Simulation summary

Within HSE06, rhombohedral Pb3MoO6 [R-3] (at the lattice parameters of Ca3MoO6) (remark: without LO-TO splitting) is found to have a top optical phonon of 805 cm-1.
tetragonal LaW2Si2C [P4/mmm] was studied in r2SCAN+SOC, where its volume equals 16.4 Å³/atom.
cubic ScNiCuAl [F-43m] was studied in MACE-MPA-0 (machine-learned potential), where its volume equals 14.5 Å³/atom.
monoclinic LuYO4 [Cm] was studied in r²SCAN, where its energy of formation equals -3.27 eV/atom.